monoclinic CdMg3S3Se3Zn2 (Cm); DFT-r2SCAN; direction-averaged hole mass m_h (harmonic mean): 0.524 m_e
tetragonal Pt3Pu (P4/mmm); DFT-PBEsol (remark: not the ground state); theoretical density: 20.02 g cm⁻³; mean nearest-neighbor separation: 2.893 Å; a-axis lattice constant: 4.092 Å; unit cell dimension c: 4.108 Å; ⟨d⟩ from the Pt site to its 12 NNs: 2.897 Å
ZrPt3Ge2Si2 (Pm); DFT-PBEsol; near-Fermi-level density of states (DOS, window half-width ≈ 0.2 eV): 0.384 states/eV per atom; Voigt–Reuss–Hill shear modulus: 46.08 GPa; VRH-averaged elastic modulus E: 125.0 GPa; polycrystalline Poisson's ratio ν (Hill average): 0.356; v_L (polycrystal): 4.373 km s⁻¹; speed of sound (shear waves, polycrystal): 2.068 km s⁻¹
rhombohedral CdS6Zn5 (R3), +3% strain applied along the [11-20] axis; WC; direction-averaged hole mass m_h (harmonic mean): 0.434 m_e
trigonal AsO2Ti3 (P-3m1), at the lattice parameters of Ti3PO2; WC; near-Fermi-level density of states (DOS, window half-width ≈ 0.2 eV): 0.778 states/eV per atom
monoclinic S4SeTi (P2/m), at the lattice parameters of ZrSeS4; DD-RSH-CAM; calculated direct band gap: 1.042 eV
Mg2HfPb (P4/mmm), +4.5% shear strain between [100] and [001]; MS0; calculated band gap: 0.0 eV
trigonal S2Te4W3 (P3m1); GAM (remark: doubtful: it includes the strain energy of another functional's geometry); formation energy per atom: 0.1 eV atom⁻¹
trigonal Cr3N6NbTi2 (P3m1); DFT-HSE06 (remark: doubtful); maximum spin magnetic moment on a single atom: 2.716 μB
orthorhombic PdPtSi2 (Pmc2_1); DFT-PBEsol; formation energy per atom: -0.7 eV atom⁻¹
hexagonal Co2In3Zr3 (P-62m); DFT-r2SCAN; a-axis lattice constant: 7.257 Å; unit cell dimension c: 3.301 Å; theoretical density: 8.118 g cm⁻³; mean nearest-neighbor separation: 2.767 Å
trigonal I6MgNaSc (P312); DFT-PBEsol; static dielectric constant ε_0: 9
tetragonal MnSn2TiY (I-4m2); MACE-MPA-0 (machine-learned potential); compression modulus: 65 GPa
tetragonal AlGaNi4Ti2 (P4/mmm); DFT-PBEsol; second-order elastic constant C33: 180.7 GPa; second-order elastic constant C44: 80.42 GPa; polycrystalline Poisson's ratio ν (Hill average): 0.366; v_L (polycrystal): 5.855 km s⁻¹; speed of sound (shear waves, polycrystal): 2.693 km s⁻¹; Debye temperature from elastic wave velocities: 389.5 K
hexagonal Ga3Ir2RuSc3 (P-62m); SevenNet-l3i5 (machine-learned potential); lowest zone-centre optic mode frequency (negative when imaginary): 60.93 cm-1
tetragonal Co2RuTa (P4/mmm), +2.4% strain applied along the [100] axis; DFT-r2SCAN; unit cell dimension c: 3.682 Å; theoretical density: 12.98 g cm⁻³; mean nearest-neighbor separation: 2.596 Å; minimum first-shell coordination distance d_min of Co: 2.596 Å; maximum first-shell bond length around cobalt: 2.644 Å; mean ε_trans: -0.870 %